Calculated properties

HSE06 hybrid DFT run on garnet Li₃Nd₃Te₂O₁₂ (remark: 4f levels left out) finished: computed least direct gap = 5.25 eV
HSE06 hybrid DFT run on Sn₄SCl₆ [Cm, monoclinic] finished: computed least direct gap = 2.80 eV